Crystal & Space group & System & Method & Remark & γ_surf [J/m^2] & experiment \\
\hline
cubic Cs2Ba2Mg7Ga4F24 (111) surface & Fd-3m & - & r2SCAN & may be polar & 0.49 & - \\
hexagonal AcHgIn (10-12) surface & P63mc & - & r2SCAN+rVV10 & - & 0.97 & - \\
Li3Pd2Tl4 & P-3m1 & (01-11) surface & r2SCAN & - & 0.53 & - \\
C1b MgAgAs (111) surface & - & - & PBEsol & - & 0.57 & - \\
hexagonal calcium oxide (10-13) surface & P63/mmc & - & r2SCAN & - & 1.26 & CaO (Fm-3m): mean surface energy 1.31 J/m² (298 K, surface enthalpy) \\
monoclinic LaSeS (11-2) surface & P21/c & - & r2SCAN & - & 0.59 & - \\
tetragonal Zn2SnSiSb4 (213) surface & I-4 & - & r2SCAN & may be polar & 0.62 & - \\
rhombohedral VW4 (01-15) surface & R-3m & - & r2SCAN & - & 3.47 & - \\
LaWB4 & P6/mmm & (0001) surface & r2SCAN & - & 1.38 & - \\
hexagonal ordered W0.75Mo0.25Te2 (0001) surface & P63/mmc & - & r2SCAN+rVV10 & - & 0.20 & - \\
orthorhombic zinc iodide (120) surface & Ibam & - & r2SCAN+rVV10 & - & 0.11 & - \\
orthorhombic Ac3C4 (100) surface & Cmmm & - & r2SCAN & - & 0.93 & - \\
hexagonal AgCd3 (10-10) surface & P-6m2 & - & r2SCAN & - & 0.57 & - \\
cubic Y4ON3 (100) surface & Pm-3m & - & r2SCAN & - & 1.17 & - \\
rhombohedral Bi2TeSe2 (0001) surface & R3m & - & r2SCAN & - & 0.05 & - \\
Cu2CdGeSeS3 & Cm & (010) surface & r2SCAN & - & 0.60 & - \\
trigonal KBa3Mn6Ga2As8 (10-11) surface & P-3m1 & - & r2SCAN & - & 0.87 & - \\
hexagonal Cu3Sn2Sb (11-23) surface & P63/mmc & - & r2SCAN+rVV10 & - & 1.03 & - \\
CsAlSb4 & Pnma & (103) surface & r2SCAN+rVV10 & perhaps lowered by a distortion & 0.54 & - \\
tetragonal CdGa6As4Se4 (110) surface & P-42m & - & r2SCAN+rVV10 & may be polar & 0.77 & - \\
monoclinic Cs2SnTe4 (31-1) surface & C2 & - & r2SCAN+rVV10 & perhaps lowered by a distortion & 0.20 & - \\
orthorhombic ordered Cu2Se2.5S0.5 (201) surface & Pmmn & - & r2SCAN & - & 0.32 & - \\
SrTiO3 & Ima2 & (310) surface & r2SCAN & - & 1.25 & - \\
tetragonal Nb2Ni (201) surface & P42/mnm & - & r2SCAN & - & 2.58 & - \\